Simulation summary

According to GGA-PBEsol, the tetragonal intermetallic BaPtPdIn2(100) surface (P4/nmm, #129) (7.1 Å slab) (remark: doubtful: the cells may differ in a second way, such as a distortion that only some of them made, so their differences needn't come from the stated change) has a density of states within about 0.2 eV of the Fermi level of 0.439 states/eV per atom.